DFT results

1. ordered W0.75Mo0.25Si2 (Cmmm): DFT-r2SCAN distance from Si to its farthest first-shell neighbor 2.631 angstrom
2. TaSi3C4 (Amm2): DFT-r2SCAN distance from Si to its farthest first-shell neighbor 1.962 angstrom